First-principles data

With DFT-r2SCAN, we obtain for Ru4AuAl5 intermetallic in P4/mmm, No. 123 an absorption cross section per unit volume of a small sphere in water from 400 to 700 nm of 20 μm²/μm³ and an absorption cross section per unit volume of a small sphere in water from 700 to 1350 nm of 9.5 μm²/μm³. Calculations on titanium aluminum silicide (TiAl2Si) in I4/mmm, No. 139 with DFT-r2SCAN yield an absorption cross section per unit volume of a small sphere in water from 400 to 700 nm of 8.7 μm²/μm³ and an absorption cross section per unit volume of a small sphere in water from 700 to 1350 nm of 3.4 μm²/μm³. Calculations on strontium palladium copper antimonide (SrPdCuSb2) in P4/nmm, No. 129 with DFT-r2SCAN yield an absorption cross section per unit volume of a small sphere in water from 400 to 700 nm of 18 μm²/μm³ and an absorption cross section per unit volume of a small sphere in water from 700 to 1350 nm of 11 μm²/μm³. Calculations on Zr3AgGa3 in C2/m with DFT-r2SCAN yield an absorption cross section per unit volume of a small sphere in water from 400 to 700 nm of 16 μm²/μm³ and an absorption cross section per unit volume of a small sphere in water from 700 to 1350 nm of 6.0 μm²/μm³. Calculations on Au2Ga2Bi intermetallic in I4/mmm, No. 139 with DFT-r2SCAN yield an absorption cross section per unit volume of a small sphere in water from 400 to 700 nm of 9.6 μm²/μm³ and an absorption cross section per unit volume of a small sphere in water from 700 to 1350 nm of 2.6 μm²/μm³. Calculations on Ca2Mg3Rh2 in C2/m with DFT-r2SCAN yield an absorption cross section per unit volume of a small sphere in water from 400 to 700 nm of 26 μm²/μm³ and an absorption cross section per unit volume of a small sphere in water from 700 to 1350 nm of 6.5 μm²/μm³. Calculations on TiTaNb14 intermetallic in Cmmm, No. 65 with DFT-r2SCAN yield an absorption cross section per unit volume of a small sphere in water from 400 to 700 nm of 14 μm²/μm³ and an absorption cross section per unit volume of a small sphere in water from 700 to 1350 nm of 4.1 μm²/μm³. Calculations on Y3Ni6Al2 in Im-3m with DFT-r2SCAN yield an absorption cross section per unit volume of a small sphere in water from 400 to 700 nm of 19 μm²/μm³ and an absorption cross section per unit volume of a small sphere in water from 700 to 1350 nm of 4.7 μm²/μm³. With DFT-r2SCAN, we obtain for Pd5In in C2/m an absorption cross section per unit volume of a small sphere in water from 400 to 700 nm of 19 μm²/μm³ and an absorption cross section per unit volume of a small sphere in water from 700 to 1350 nm of 4.4 μm²/μm³. Calculations on zinc-blende InBi with r2SCAN+rVV10 yield an absorption cross section per unit volume of a small sphere in water from 400 to 700 nm of 11 μm²/μm³ and an absorption cross section per unit volume of a small sphere in water from 700 to 1350 nm of 4.9 μm²/μm³. With DFT-r2SCAN, we obtain for magnesium ruthenium iridium silicide (Mg4RuIrSi2) in P-6m2, No. 187 an absorption cross section per unit volume of a small sphere in water from 400 to 700 nm of 16 μm²/μm³ and an absorption cross section per unit volume of a small sphere in water from 700 to 1350 nm of 4.8 μm²/μm³. Calculations on calcium magnesium zinc silicide (Ca2MgZn3Si4) in P-4m2, No. 115 with DFT-r2SCAN yield an absorption cross section per unit volume of a small sphere in water from 400 to 700 nm of 9.1 μm²/μm³ and an absorption cross section per unit volume of a small sphere in water from 700 to 1350 nm of 6.9 μm²/μm³. Calculations on LaInGaSn intermetallic in Pmmm, No. 47 with DFT-r2SCAN yield an absorption cross section per unit volume of a small sphere in water from 400 to 700 nm of 14 μm²/μm³ and an absorption cross section per unit volume of a small sphere in water from 700 to 1350 nm of 3.3 μm²/μm³. With DFT-r2SCAN, we obtain for La2Pd4Sn3Bi intermetallic in P-4m2, No. 115 an absorption cross section per unit volume of a small sphere in water from 400 to 700 nm of 23 μm²/μm³ and an absorption cross section per unit volume of a small sphere in water from 700 to 1350 nm of 7.2 μm²/μm³. Calculations on Sc4NiRh2Au in R-3m with DFT-r2SCAN yield an absorption cross section per unit volume of a small sphere in water from 400 to 700 nm of 23 μm²/μm³ and an absorption cross section per unit volume of a small sphere in water from 700 to 1350 nm of 7.8 μm²/μm³. Calculations on Ca2Ni3CuSn4 intermetallic in P-4m2, No. 115 with DFT-r2SCAN yield an absorption cross section per unit volume of a small sphere in water from 400 to 700 nm of 27 μm²/μm³ and an absorption cross section per unit volume of a small sphere in water from 700 to 1350 nm of 6.1 μm²/μm³.